Simulation summary

Formula, Symmetry, lab value, Method, Result
NaBa3NbO6, R-3c, -, HSE, theoretical least direct gap 4.64 eV; theoretical band gap with spin-orbit coupling 4.64 eV
NaBe2BO4, I-42m, -, r²SCAN, density 3.16 g/cm³; energy above competing phases 228 meV/atom; cohesive energy 5.77 eV/atom
InAlN2, Pna21, "Al0.5In0.5N (alloy, wurtzite, P63mc): optical gap 2.56 eV (film, sputtered on sapphire, degenerate n-type 10^20-10^21 cm-3, Burstein-Moss shifted)", HSE, theoretical least direct gap 2.78 eV; theoretical band gap with spin-orbit coupling 2.78 eV
Hf3Ir2CuInSb2, Imm2, -, r²SCAN, density 12.05 g/cm³; energy above competing phases 28 meV/atom; cohesive energy 5.72 eV/atom